α-cristobalite SiO2(101) with 4.9 single silanols per nm², band of the bend of OH bonded to Si (the higher in wavenumber of 2 such; one mode per cell) at the reacting site after the step Ge-O-H* + Hf(NMe2)4 → Ge-O-Hf(NMe2)3* + HNMe2 (earlier: GeCl4 binds at O-H and loses Cl as HCl, then H2O replaces the grafted group's Cl with OH, releasing HCl (three times)), 1.6 nm² cell by r²SCAN+rVV10 (remark: such values missed their lab check in r2SCAN+rVV10; the product may have lower forms) → harmonic wavenumber 1120 cm-1, harmonic wavenumber with D in place of H 825 cm-1